formula & space group & measured & functional & formation energy [eV per atom] \\
\hline
tetragonal MgAg2Sb & I4/mmm & - & r2SCAN meta-GGA & -0.08 \\
monoclinic AuTa2S6 & C2/m & - & r²SCAN+rVV10 & -0.84 \\
Hf2Pd3Pt & P4mm & - & r2SCAN meta-GGA & -0.91 \\
monoclinic Ba2Zn2In & C2/m & - & r2SCAN meta-GGA & -0.32 \\
monoclinic bismuth(III) sulfate & C2/c & Bi2(SO4)3 (phase not stated): formation enthalpy = -2544.3 kJ/mol (298 K) & r2SCAN meta-GGA & -1.44 \\
CsBa2Co2F11 & I-4m2 & - & r²SCAN+U & -3.10 \\
Nb2Pd6Pt & C2/m & - & r2SCAN meta-GGA & -0.41 \\
orthorhombic Y3AlSe2 & Immm & - & r²SCAN+rVV10 & -1.51 \\
rhombohedral Sc4Ir2Si & R-3m & - & r2SCAN meta-GGA & -0.86 \\
hexagonal Cr2IrC & P63/mmc & - & r2SCAN meta-GGA & -0.06 \\
triclinic C20H32MnN6O12 & P-1 & - & r²SCAN+rVV10 & -0.51 \\
triclinic ordered Ga0.7Al0.3 & P-1 & - & r2SCAN meta-GGA & 0.10 \\
trigonal KCuFe2Cl8 & P-3 & - & r²SCAN+U+rVV10 & -1.18 \\
La3CrC3 & Cmcm & - & r2SCAN meta-GGA & -0.20 \\
TlCuTeS3 & Cmcm & - & r2SCAN meta-GGA & -0.16 \\
Cs3NpF7 & Cm & - & r2SCAN meta-GGA & -3.50 \\